compound & symmetry & case & theory & 300 K emission peak width (FWHM) for capture of a VBM hole by the -1 charge state [eV] \\
\hline
barium zincate & P3$_1$21 & substitutional N on the O site & r²SCAN with HSE06 band edges & 0.50 \\